Crystal, Space group, Functional, Remark, Result
tetragonal Cu2AlIr3, P4mm, BEEF-vdW, -, atomic volume 14 Å^3/atom
monoclinic C2N2O6S2, C2/c, r²SCAN+D3(BJ)-ATM, doubtful, direction-averaged hole mass mh (harmonic mean) 7.021 m_e
CaMg5As4, P-3m1, HSEsol, -, theoretical smallest direct gap 1.902 eV; direction-averaged hole mass mh (harmonic mean) 0.240 m_e
tetragonal Li2IrMg, I4/mmm, optB86b-vdW, -, ΔEf -0.1 eV per atom
monoclinic benzonitrile, Pc, HISS, -, theoretical band gap 5.0 eV
trigonal Zn3Cd3Se5Te, P3m1, MS-PBEl, -, effective mass of electrons 0.09 m_e
tetragonal TlNa2AsO4, I-42m, SevenNet-l3i5 (machine-learned potential), -, atomic volume 16 Å^3/atom
SrPtCuZn, R3m, HSE06 hybrid DFT, -, elastic-constant Debye temperature TD 216.0 K